compound	space group	method	remark	photon energy at which the direct absorption coefficient reaches 1 μm⁻¹ [eV]	theoretical blueshift of the absorption onset from the bandgap [eV]	photon energy at which the direct absorption coefficient reaches 10 μm⁻¹ [eV]	optical absorption coefficient for vertical transitions at a wavelength of 589 nm [per μm]	ideal solar cell efficiency η (thickness L = 0.5 μm, direct absorption) [%]
Y2W2O7(TeO3)2	P-1	r2SCAN shifted to the HSE06 gap	-	4.53	0.06	4.89	0.00	0.0
BaZnOTe	P63mc	r2SCAN+rVV10 shifted to the HSE06 gap	-	2.83	0.02	3.31	0.00	6.6
calcium lead tin chloride (CaPbSn2Cl8)	P-1	r2SCAN+rVV10 shifted to the HSE06 gap	-	4.18	0.12	4.26	0.00	0.0
CeMn(AsO4)2	I-4m2	r2SCAN+U shifted to the HSE06 gap	-	2.77	0.03	3.20	0.00	7.3
Sr6CaSn(BO3)6	R-3	r2SCAN shifted to the HSE06 gap	-	6.35	0.47	7.27	0.00	0.0
Ruddlesden–Popper K3Cd2F7	-	r2SCAN shifted to the HSE06 gap	-	6.87	1.32	7.61	0.00	0.0
AcGeF7	P21/m	r2SCAN shifted to the HSE06 gap	-	9.07	0.26	9.75	0.00	0.0
BaCdP2O7	P-1	r2SCAN shifted to the HSE06 gap	-	6.47	0.77	7.27	0.00	0.0
C4H8N12O6	P21/c	r2SCAN+rVV10 shifted to the HSE06 gap	-	3.16	0.00	3.32	0.00	3.1
LiYCl4	I41/a	r2SCAN shifted to the HSE06 gap	-	5.97	0.04	6.21	0.00	0.0
rubidium sodium neptunium oxide (RbNaNpO4)	I4mm	r2SCAN shifted to the HSE06 gap	-	4.57	0.93	4.77	0.00	0.0
C14H12N4PbS2	Pc	r2SCAN+rVV10 shifted to the HSE06 gap	-	4.19	0.16	5.16	0.00	0.0
TmMoO4Br	P-1	r2SCAN shifted to the HSE06 gap	4f levels left out	3.83	0.86	4.32	0.00	0.5
CHLiO2	C2/c	r2SCAN+rVV10 shifted to the HSE06 gap	-	7.02	0.14	7.20	0.00	0.0
CuHg(SeO3)2	P21/c	r2SCAN shifted to the HSE06 gap	-	3.92	0.06	4.18	0.00	0.1
C8H11N3O4Zn	P-1	r2SCAN+rVV10 shifted to the HSE06 gap	-	4.16	0.00	4.20	0.00	0.0